Task: estimate the LDA result for cubic RuNiPtTi intermetallic (space group No. 216).
Answer: electronic density of states near the Fermi level (within about 0.2 eV) 1.560 states/eV per atom, average band velocity magnitude at EF 1.718 10⁵ m/s, spin polarization near EF -0.46 % and maximum spin magnetic moment on a single atom 0.330 Bohr magnetons

Q: What does HSE give for FeIrPdGa (space group F-43m)?
A: The electronic density of states near the Fermi level (within about 0.2 eV) is 0.485 states/eV per atom, the spin polarization near EF is -38.35 % and the maximum spin magnetic moment on a single atom is 3.637 Bohr magnetons.

Q: What does r2SCAN+SOC give for orthorhombic silver selenide Ag₂Se₃ (space group No. 71)?
A: The electronic density of states near the Fermi level (within about 0.2 eV) is 0.335 states/eV per atom.

Q: What does r2SCAN+D3(BJ) give for monoclinic TiTeSe₂ (space group No. 6) (uniaxially strained by +3.6% along [100]) (remark: doubtful: the average over energy may be far from the value at the Fermi level itself, and can even change the other way)?
A: The electronic density of states near the Fermi level (within about 0.2 eV) is 0.188 states/eV per atom.

Task: estimate the LDA result for a 2D sheet of HfSnSSe₃ (using the TiSnSSe₃ cell parameters).
Answer: electronic density of states near the Fermi level (within about 0.2 eV) 0.199 states/eV per atom

Task: estimate the HSE06+D3(BJ) result for 1T-PtSe₂ (+3.6% shear, axes [11̄00] and [112̄0]).
Answer: electronic density of states near the Fermi level (within about 0.2 eV) 0.069 states/eV per atom

Q: What does LDA+U give for Mn6FeGaO2 (space group Fm-3m)?
A: The electronic density of states near the Fermi level (within about 0.2 eV) is 0.575 states/eV per atom, the spin polarization near EF is 2.11 % and the maximum spin magnetic moment on a single atom is 3.966 Bohr magnetons.

Q: What does GGA-PBEsol give for hexagonal plutonium iridium boride PuIr₃B₂ (space group No. 191)?
A: The electronic density of states near the Fermi level (within about 0.2 eV) is 1.075 states/eV per atom, the spin polarization near EF is 87.85 %, the Voigt–Reuss–Hill shear modulus is 136.9 GPa, the Young's modulus E in the Hill approximation is 351.6 GPa, the C11 is 433.7 GPa and the C12 is 160.9 GPa.